First-principles data

| Compound | Case | Theory | Remark | Result |
|---|---|---|---|---|
| m-Hf0.5Zr0.5O2 (-111) slab in vacuum (P21/c, 6 cation layers) | Hf/Zr in alternate layers, double-sided adsorption, 2 H2O per side, cell area 44 Å² | one-shot HSE06 on r²SCAN+rVV10 orbitals and geometries | not checked against measurements; sensitive to the arrangement of H; the k-mesh can miss a band edge | higher of the two faces' vacuum levels minus the valence band edge energy 7.32 eV; depth of the valence band maximum below the lower of the two surface vacuum levels 7.28 eV; electron affinity (EA) at the higher-vacuum-level face 1.82 eV; electron affinity relative to the lower of the film's two vacuum levels 1.78 eV; theoretical E_g (counting any surface states) 5.49 eV |
| a free-standing (100) film of 6 cation layers cut from non-polar orthorhombic (Pbcn) ZrO2 | indexed on a 5.0 × 5.6 × 5.2 Å cell, bare | r²SCAN+rVV10 | the same calculation in HSE06 missed its lab check; the Pbcn crystal isn't quite a minimum; it may have no barrier to the lower form; only metastable; the k-mesh can miss a band edge | IE from the bulk valence band edge (two-face mean) 7.89 eV |
| m-HfO2 (-101) slab in vacuum (P21/c, 8 cation layers) | 3 NH3 adsorbed on each surface per 35 Å² cell | r²SCAN+rVV10 | not checked against measurements; some molecules are loosely bound and turn easily; sensitive to the arrangement of H; the k-mesh can miss a band edge | mean IE of the two faces 4.62 eV; electron affinity averaged over both surfaces 0.64 eV |